{"compound": "ZrMnFeP2", "space_group": "No. 119", "system": "neutral vacancy on the P sublattice (VP), 25-atom cell", "method": "PBEsol+DMFT", "largest lasting moment of a d shell in the paramagnet [μB]": 1.575, "largest instantaneous moment of a d shell [μB]": 2.393}
{"compound": "RhCo3", "space_group": "P63/mmc", "system": "(0001) surface, 4.1 Å film", "method": "PBEsol+DMFT", "largest lasting moment of a d shell in the paramagnet [μB]": 1.123, "largest instantaneous moment of a d shell [μB]": 1.749, "mass enhancement of the quasiparticles": 2.720}
{"compound": "(100) Fe2Pt2PdNi2 surface", "space_group": "No. 12", "system": "8.1 Å film", "method": "PBEsol+DMFT", "largest lasting moment of a d shell in the paramagnet [μB]": 2.934, "largest instantaneous moment of a d shell [μB]": 3.041}
{"compound": "(110) CrCoB surface", "space_group": "No. 69", "system": "3.5 Å film", "method": "PBEsol+DMFT", "largest lasting moment of a d shell in the paramagnet [μB]": 3.505, "largest instantaneous moment of a d shell [μB]": 3.764}